Calculated properties

With r²SCAN, we obtain for AsNiSm (space group P-6m2) a volume per atom of 19.0 Å3/atom.
With r²SCAN+rVV10, we obtain for LiBiSn3Te5 (space group R3m) a volume per atom of 31.1 Å3/atom.
Calculations on Ca3IrZn2 (space group Pnma) with r²SCAN yield a volume per atom of 25.4 Å3/atom.
Calculations on AsBi3Te6 (space group Pm) with r²SCAN yield a volume per atom of 34.9 Å3/atom.